Simulation summary

We ran PBEsol (partly with r2SCAN force constants) + T-matrix and Boltzmann transport on Fe on Si's site in 3C-SiC in F-43m (neutral, 1e20 defects/cm³) (remark: the same calculation in r2SCAN missed its lab check; from a small supercell, whose images affect the defect strongly) and found that its average phonon-defect scattering rate at 2 THz is 0.13 ns⁻¹, its average phonon-defect scattering rate at 3 THz is 0.79 ns⁻¹, its average phonon-defect scattering rate at 4 THz is 3.6 ns⁻¹, its average phonon-defect scattering rate at 6 THz is 100 ns⁻¹, its average phonon-defect scattering rate at 8 THz is 110 ns⁻¹ and its average phonon-defect scattering rate at 12 THz is 70 ns⁻¹.
When a polar o-phase (Pca21) HfO2 (101) film with 8 layers of metal ions and vacuum on both sides (polar axis c, with 1 × (O²⁻ added on the positive face and O²⁻ taken off on the negative face) per 36 Å² cell) is calculated with r2SCAN+rVV10 (remark: not checked against measurements), the mean cation–O bond length for 2-coordinate O on the positively polarized surface is 1.99 Å, the mean Bader charge of 2-coordinate oxygen at the positively polarised face is -1.27 e, the mean cation–O bond length for 3-coordinate O on the positively polarized surface is 2.13 Å and the mean Bader charge of 3-coordinate oxygen at the positively polarised face is -1.32 e.
We ran ωB97M-V//r2SCAN+rVV10 on O3 adsorbed on the clean InP(110) surface (molecular adsorption, coverage 0.68 nm⁻²) (remark: the same calculation in r2SCAN+rVV10 missed its lab check; at best metastable, as a reacted form is lower in r2SCAN+rVV10) and found that its E_ads (negative for stable adsorption) is -1.35 eV.
We ran DFT-PBEsol on a (001) superlattice of rock-salt MgO and BeO (3 and 1 cation planes in turn, stress-free, space group P21, pseudocubic axes a ≤ b) (remark: the same calculation in PBEsol on the r2SCAN+rVV10 structure missed its lab check; functionals give different space groups) and found that its high-frequency dielectric constant along a is 3.17, its electronic dielectric constant ε∞ along b is 3.18 and its clamped-ion dielectric constant in the c direction is 3.27.
We ran RPBE//rev-vdW-DF2 on the cleavage of adsorbed C2H6 into 2 surface-bound CH3 fragments on the silicon-terminated (011) surface of PtSi (unit cell with b < a < c) and found that its ETS − E(gas-phase reactant) is 2.01 eV.
When gaseous RhBr3⁺ (quartet, cation of: rhodium tribromide) is calculated with ωB97M-V//ωB97X-D3(BJ) (remark: a ground state's spin is unsure; the ion may have a lower form), the electronic energy of the doublet relative to the quartet is -0.06 eV.
We ran DFT-r2SCAN on wurtzite Al0.83Sc0.17N with 16.7% Y on the cation sublattice (unstressed single-domain crystal, disorder represented by a single Al32Sc8Y8N48 quasirandom cell) (remark: the same calculation in r2SCAN+rVV10 missed its lab check) and found that its d33 piezoelectric coefficient is 17.0 pm/V, its d31 piezoelectric coefficient is -6.7 pm/V, its d15 piezoelectric coefficient is -3.7 pm/V and its clamped-film piezoelectric coefficient d33,f along c is 9.64 pm/V.
We ran DFT-r2SCAN on an In atom (bonded to 6 O; 2.13 Å from the defect) at an O vacancy holding one H (charge -1; as H on metal; the missing O was bonded to 4 Zn; nearest metals Zn at 1.5 Å, Zn at 1.7 Å, In at 2.1 Å, Zn at 2.7 Å and Zn at 3.3 Å) in amorphous InGaZnO_x (In/Ga/Zn molar ratio 1/1/4) (remark: such values missed their lab check, which had only other elements; a learned potential made the glass; it may ionize in a larger cell; metals trap two of the electrons, and in HSE06 such forms are almost never as stable as charge +1) and found that its QCC C_Q for In-115 is 287 MHz and its EFG asymmetry parameter η is 0.80.
We ran RPBE on C at the asymmetric 52.2° grain boundary (3 -4 0)/(2 -11 10) (Σ75) in CsCl-type NiAl (lowest arrangement found, 3.25 solute atoms per nm²) (remark: not checked against measurements; the solute changed the boundary's structure) and found that its average segregation energy per impurity atom with respect to its preferred site in bulk NiAl (negative = favourable) is -1.65 eV.
When boundary diffusion of C in fcc Rh along the Σ11 (113)[1-10] symmetric tilt boundary is calculated with DFT-PBEsol (remark: the same calculation in r2SCAN missed its lab check), the Q = E_f + Em along [1-10] (E_f = 0 if no defect must form) is 1.47 eV, the Q = E_f + Em along [33-2] (E_f = 0 if no defect must form) is 1.60 eV, the activation energy difference relative to bulk diffusion, along the easiest direction is -0.35 eV and the activation energy in the easiest direction minus the bulk value, plus the segregation energy is -0.76 eV.
We ran LDA on r2SCAN+rVV10 geometries on a short-circuited W(110)/Hf0.5Zr0.5O2(001)/W(110) capacitor with a polar Pca2_1 film (MFM stack with abrupt interfaces, single-domain ordered-alloy FE of 8 cation layers, BCC tungsten strained to the FE lattice, P counted from nonpolar cubic fluorite) (remark: not checked against measurements) and found that its normal component of the electric field within the film (negative if directed against the polarisation) is 1.3 MV/cm.
When the aqueous equilibrium [Al(H2O)6]³⁺ + C6H4O2²⁻ ⇌ [Al(C6H4O2)(H2O)4]⁺ + 2 H2O (ligand, in any protonation state: catecholate) is calculated with PBE0-D3(BJ)/SMD//B3LYP-D4 with 12 explicit outer waters (remark: the same calculation in ωB97M-V/SMD missed its lab check; the method's mean absolute error on like measurements is 2.2 log units), the log10 of the association constant at 25 °C is 19.6.
We ran scalar-relativistic PBE0 on an isolated pair of neutral Fe and Rb atoms (lowest electronic state found, relative to the separate atoms) (remark: not checked against measurements) and found that its interatomic potential at 2 Å is 1.789 eV, its interatomic potential at 2.2 Å is 0.731 eV, its interatomic potential at 2.4 Å is 0.144 eV and its interatomic potential at 2.6 Å is -0.191 eV.
When CH2CHCHC_ads → CHCHCHC_ads + H_ads on silicon-terminated Mo3Si(110) is calculated with rev-vdW-DF2 (remark: not checked against measurements), the surface reaction energy ΔE, each adsorbate in its own cell is 0.22 eV.
We ran PBEsol + dilute-defect thermodynamics on W5Si3 in I4/mcm (0.2 at.% excess W) (remark: the same calculation in r2SCAN missed its lab check on diffusion in compounds; a lower path may exist) and found that its apparent c-axis diffusion activation energy at 300 °C, Si antisite–vacancy complex mechanism, formation plus migration is 6.29 eV, its apparent c-axis diffusion activation energy at 300 °C, W antisite–vacancy complex mechanism, formation plus migration is 4.04 eV and its effective activation energy of W interstitial diffusion along the c axis at 300 °C (formation + migration) is 7.23 eV.
When Gd on Sn's site in rutile SnO2 in P42/mnm is calculated with DD-RSH-CAM (remark: a lower state may be missing; the host's gap may be too wide; this method missed its lab check; 4f levels left out), the charge-state transition level (0/-1) referenced to the VBM is 1.78 eV and the charge-state transition level (0/-1) under the CBM is 2.36 eV.
When *SiI2N(C(CH3)(NCH3))(CH3) → *Me-amd + *SiI2 on RuSi(110) (CsCl type, Ru/Si-term.) (Me-amd: N,N'-dimethylacetamidinate) is calculated with rev-vdW-DF2 (remark: this method missed its lab check; further bonds break past the saddle), the intrinsic activation energy of the surface step, from the adsorbed reactant is 0.44 eV.
When (Sc, F) co-substituted perovskite SrTiO3 (1 Sc on Ti sites and 1 F on O sites per 8 formula units) (most stable configuration found, fully relaxed, monoclinic Cm, pseudocubic a ≤ b ≤ c) is calculated with DFT-PBEsol (remark: the same calculation in r2SCAN+rVV10 missed its lab check; the cell is polar, so this may be a frozen ferroelectric's response; omits the quantum motion that keeps real SrTiO3 non-polar), the soft-mode frequency (E ∥ a) is 35 cm-1, the soft-mode wavenumber along b is 35 cm-1, the soft TO mode frequency for E ∥ c is 125 cm-1, the relative weight of the soft mode in the phonon part of the permittivity (E ∥ a) is 0.40, the ratio of the soft-mode dielectric strength to the ionic permittivity along b is 0.40 and the fractional soft-mode contribution to ε_ion along c is 0.12.
We ran ωB97X-D3(BJ) on gaseous PdF2⁻ (doublet, anion of: palladium difluoride) and found that its zero-point energy is 0.074 eV.
When W on Ga's site with added H near the interface of amorphous Al2O3 on amorphous InGaZnO4 (2.4 Å into the amorphous InGaZnO4 from interface 1) is calculated with HISS (remark: one site in one model; not checked against measurements), the energy required to remove the H atom to a free atom, with the Fermi level at the VBM of amorphous InGaZnO4 is 6.11 eV, the hydrogen binding energy (positive when bound, relative to the free atom) for a midgap Fermi level in amorphous InGaZnO4 is 4.33 eV and the Eb(H) at EF = EC of a-InGaZnO4 (vs. free H atom, Eb > 0 means bound) is 2.12 eV.
We ran scalar-relativistic r2SCAN on an isolated Ne⁰–Sr⁰ atom pair (lowest-energy state found, classical scattering from the repulsive branch, as a function of c.m. collision energy) (remark: not checked against measurements) and found that its elastic momentum-transfer cross section Qm at 100 eV is 3.15 Å², its elastic momentum-transfer cross section Qm at 300 eV is 1.79 Å², its elastic momentum-transfer cross section Qm at 1000 eV is 0.884 Å² and its elastic momentum-transfer cross section Qm at 3000 eV is 0.397 Å².
We ran detailed balance with unit sticking on rev-vdW-DF2 on PF3 on Co/Si-terminated CoSi2(110) (remark: this method missed its lab check on binding energies) and found that its log₁₀ of the desorption rate coefficient in s⁻¹ at 200 °C is 2.0, its log₁₀ of the desorption rate coefficient in s⁻¹ at 300 °C is 4.5 and its log₁₀ of the desorption rate coefficient in s⁻¹ at 400 °C is 6.3.
When the niobium boride Nb3B2 in P4/mbm is calculated with r2SCAN+rVV10//rev-vdW-DF2 (remark: not checked against measurements), the harmonic-level free energy change on formation from the elements at 200 °C is -0.707 eV/atom, the harmonic-level free energy change on formation from the elements at 300 °C is -0.702 eV/atom and the harmonic-level free energy change on formation from the elements at 400 °C is -0.697 eV/atom.
When dissociation of adsorbed AlI4 into AlI3* and I* on Al-terminated θ-CuAl2(001) is calculated with harmonic transition-state theory on RPBE//rev-vdW-DF2, the common logarithm of the rate constant of the back reaction in s⁻¹ per site, at 300 °C and unit coverages is 9.2.
When tetragonal pentavanadium trisilicide is calculated with optB88-vdW//rev-vdW-DF2, the harmonic formation enthalpy at 298 K is -0.493 eV/atom.
When P-doped Σ3 (112)[1-10] symmetric tilt grain boundary of fcc Ir (most open Ir substitutional site, solute coverage 1/0.72 nm⁻²) is calculated with DFT-r2SCAN (remark: this method missed its lab check; the solute relaxes over 1 Å off that site), the dopant or impurity segregation energy, bulk Ir substitutional site as zero (negative if trapped) is -1.13 eV.
We ran rev-vdW-DF2//r2SCAN+rVV10 on tetrakis(tert-butoxo)hafnium adsorbed on a full inhibitor layer of ethanol (bound by EtOH → C2H5O* + ½ H2; 6.7 per nm²) on bare W(110) (1.48 nm² cell) (remark: not checked against measurements) and found that its adsorption energy of the intact molecule, negative when bound is -0.69 eV.
We ran RPBE-D3//r2SCAN+rVV10 on HI adsorbed on hydroxylated anatase TiO2(001), with 4.7 terminal OH per nm² (coverage 0.78 per nm², intact) (remark: not checked against measurements; the real surface's reconstruction is left out; at best metastable, as a reacted form is lower in r2SCAN+rVV10) and found that its E_ads (negative for stable adsorption) is -0.39 eV.
When an interstitial C atom in monoclinic zirconium dioxide (charge -1, spin 1/2, about C1 symmetry, nucleus: Zr with 7 O at 2.05 to 2.34 Å and 1 C at 2.47 Å, 2.47 Å from the atom with the most spin) is calculated with DD-PBE0 on HSE06 geometries (remark: this charge is never the stable one), the ⁹¹Zr nuclear quadrupole coupling constant (NQCC) is -27.3 MHz and the net spin within the atom's Voronoi cell is 0.104 electrons.
We ran DFT-HSE06 on an O vacancy holding one H in amorphous In-Ga-Zn oxide (In:Ga:Zn = 1:4:1) (mean over 4 sites with 3 Ga around the site) (remark: a learned potential made the glass; not checked against measurements) and found that its lowest Em for one H jump from metal to metal, charge +1 is 1.97 eV.
We ran RPBE-D3//r2SCAN+rVV10 on MoO2Cl2 adsorbed on the bare a-InGaZnO4 surface (a = amorphous) (coverage 0.86 per nm², reacted: split into MoO2Cl (on Ga and O) and Cl (on Zn), 1 Mo-Cl bond opened) (remark: not checked against measurements; one small patch, and a learned potential made the glass; other products may be lower) and found that its reactive chemisorption energy, gas-phase reference (negative = exothermic) is -2.76 eV.
We ran DD-r2SCAN + one-dimensional multiphonon theory with HSE06 coupling on an Al-for-In substitution in bixbyite indium(III) oxide (6-coordinate In site, mean In–O bond length 2.18 Å, spin-only moments 1 μB (charge +1) and 0 μB (charge 0), charge +1 in a higher-lying local minimum) (remark: the host also self-traps holes; from an extrapolated curve; such values missed their lab check badly, and real capture can be far faster) and found that its σp (direct multiphonon, 300 K, q = 0) is 7.3e-15 cm².